Calculated properties

According to r2SCAN, Sr2IrCu3Ge4 (P-4m2) has an interband imaginary permittivity ε″ at 0.5 eV of 52, an interband imaginary permittivity ε″ at 0.75 eV of 31, an interband imaginary permittivity ε″ at 1 eV of 42, an interband imaginary permittivity ε″ at 1.25 eV of 32, an interband imaginary permittivity ε″ at 1.5 eV of 18 and an interband imaginary permittivity ε″ at 2 eV of 9.5. At the r2SCAN level, Ag4AlZn3 (I4/mmm) shows an interband imaginary permittivity ε″ at 3 eV of 9.7 and an interband imaginary permittivity ε″ at 5 eV of 2.9. According to r2SCAN, Am2CeO6 (P-3m1) has an interband imaginary permittivity ε″ at 0.5 eV of 9.6, an interband imaginary permittivity ε″ at 0.75 eV of 8.0, an interband imaginary permittivity ε″ at 1 eV of 2.1, an interband imaginary permittivity ε″ at 1.25 eV of 4.9, an interband imaginary permittivity ε″ at 1.5 eV of 5.7 and an interband imaginary permittivity ε″ at 2 eV of 1.2. At the r2SCAN level, B6Ta2Ti (P6/mmm) shows an interband imaginary permittivity ε″ at 0.5 eV of 43, an interband imaginary permittivity ε″ at 0.75 eV of 35, an interband imaginary permittivity ε″ at 1 eV of 25, an interband imaginary permittivity ε″ at 1.25 eV of 21, an interband imaginary permittivity ε″ at 1.5 eV of 18 and an interband imaginary permittivity ε″ at 2 eV of 16. At the r2SCAN level, Al6NbTi (P4/mmm) shows an interband imaginary permittivity ε″ at 0.5 eV of 34, an interband imaginary permittivity ε″ at 0.75 eV of 24, an interband imaginary permittivity ε″ at 1 eV of 16, an interband imaginary permittivity ε″ at 1.25 eV of 14, an interband imaginary permittivity ε″ at 1.5 eV of 22 and an interband imaginary permittivity ε″ at 2 eV of 23. According to r2SCAN, Au6GaZn12 (R-3) has an interband imaginary permittivity ε″ at 3 eV of 13 and an interband imaginary permittivity ε″ at 5 eV of 3.3. According to r2SCAN, Ge2Ir4Sc (P42/mnm) has an interband imaginary permittivity ε″ at 3 eV of 17 and an interband imaginary permittivity ε″ at 5 eV of 8.3. At the r2SCAN level, Co3Dy4Ga16 (P4/mmm) shows an interband imaginary permittivity ε″ at 0.5 eV of 33, an interband imaginary permittivity ε″ at 0.75 eV of 31, an interband imaginary permittivity ε″ at 1 eV of 42, an interband imaginary permittivity ε″ at 1.25 eV of 37, an interband imaginary permittivity ε″ at 1.5 eV of 37 and an interband imaginary permittivity ε″ at 2 eV of 30. At the r2SCAN level, Ag8InSn2 (C2/m) shows an interband imaginary permittivity ε″ at 0.5 eV of 87, an interband imaginary permittivity ε″ at 0.75 eV of 69, an interband imaginary permittivity ε″ at 1 eV of 48, an interband imaginary permittivity ε″ at 1.25 eV of 33, an interband imaginary permittivity ε″ at 1.5 eV of 24 and an interband imaginary permittivity ε″ at 2 eV of 18. According to r2SCAN, CuPdSr3 (P21/m) has an interband imaginary permittivity ε″ at 0.5 eV of 35, an interband imaginary permittivity ε″ at 0.75 eV of 23, an interband imaginary permittivity ε″ at 1 eV of 20, an interband imaginary permittivity ε″ at 1.25 eV of 15, an interband imaginary permittivity ε″ at 1.5 eV of 13 and an interband imaginary permittivity ε″ at 2 eV of 9.5. According to r2SCAN, La2SnZn2 (Cmmm) has an interband imaginary permittivity ε″ at 0.5 eV of 44, an interband imaginary permittivity ε″ at 0.75 eV of 39, an interband imaginary permittivity ε″ at 1 eV of 32, an interband imaginary permittivity ε″ at 1.25 eV of 31, an interband imaginary permittivity ε″ at 1.5 eV of 24 and an interband imaginary permittivity ε″ at 2 eV of 16. According to r2SCAN, YMgPt2Ga2 (P-3m1) has an interband imaginary permittivity ε″ at 3 eV of 9.7 and an interband imaginary permittivity ε″ at 5 eV of 6.9.